Task: estimate the r2SCAN+rVV10 result for the reaction acetone → acetone* (bound by its C and its O) on amorphous HfO2 with 6.7×10¹⁴ OH/cm² (1.19 nm² supercell) (remark: one patch of a glass that a learned potential made).
Answer: newly formed C-O bond length in the product 1.56 angstrom and newly formed O-Hf bond length in the product 2.05 angstrom